Calculated properties

* free-standing Hf0.5Zr0.5O2 slab (parent phase: monoclinic P21/c, orientation: (001), cation layers: 6), 2×1 cell with Hf and Zr in alternating planes, unpassivated surfaces, 2 Sc replacing Hf and 1 O vacancy per 53-Å² cell, dopants centrally placed: LDA on r2SCAN+rVV10 geometries (remark: not checked against measurements) solution energy (taking up bixbyite Sc2O3 and giving off monoclinic HfO2) 0.613 eV per Sc